DFT results

Q: What does r2SCAN give for interstitial H at the Σ5 (310)[001] symmetric tilt grain boundary in θ-CuAl2 (area per solute atom of 0.91 nm²) (remark: not checked against measurements)?
A: The Δ(2γ_int) per solute atom in the Rice-Wang model, solute in the as-cleaved position (negative = embrittling) is -0.61 eV, the change in work of separation per unit area (solute left in its as-cleaved position) is -0.11 J/m² and the segregation energy to the free surface from an interstitial site in bulk CuAl₂, solute left where cleavage leaves it (negative if bound) is -0.58 eV.